[DFT-r2SCAN] LiReO3 in R3c: volume = 10.0 Å³/atom
[DFT-PBEsol] orthorhombic Cu3Pd4V in Pmma, No. 51, Mo_V, site fraction 1/4: DOS near EF (about ±0.4 eV) = 0.761 states/eV per atom, spin polarization around the Fermi energy = 3.36 %, largest atomic spin magnetic moment = 0.514 Bohr magnetons